Computed values

compound	symmetry	system	method	remark	result
CoInSn	P4/mbm, No. 127	-	SevenNet-l3i5 (machine-learned potential)	-	ΔEf -0.08 eV atom⁻¹
ScNbSi	P4/nmm, No. 129	Va(Nb)^{0} defect, 24-atom simulation cell	PBEsol	doubtful: the average over energy may be far from the value at the Fermi level itself, and can even change the other way	DOS near EF (about ±0.4 eV) 0.809 states/eV per atom